| compound | system | theory | remark | result |
|---|---|---|---|---|
| the reaction cyclo[CCCHCHCCHCHCH]* → CHCHCCCHCHCCH* on Rh(100) | - | rev-vdW-DF2 | this method missed its lab check | forward activation barrier from the adsorbed reactant 0.87 eV |
| the reaction H2* → 2 H* on Ru(0001) precovered with 11.8 F per nm² | 1.02 nm² cell | optB88-vdW//rev-vdW-DF2 | the same calculation in rev-vdW-DF2 missed its lab check on clean surfaces' barriers | forward activation barrier from the adsorbed reactant 0.74 eV; reverse activation barrier from the separately adsorbed products 0.63 eV; apparent activation barrier, referenced to the gas-phase reactant 0.67 eV |
| HCOOH* decomposition to COOH* + H* over Ir(111) in the presence of coadsorbed ethylcyclopentadienyl (EtCp) at 1.9 nm⁻² | surface cell area 1.61 nm² | optB88-vdW//rev-vdW-DF2 | the same calculation in rev-vdW-DF2 missed its lab check on clean surfaces' barriers | forward activation barrier from the adsorbed reactant 0.61 eV; reverse activation barrier from the separately adsorbed products 1.19 eV |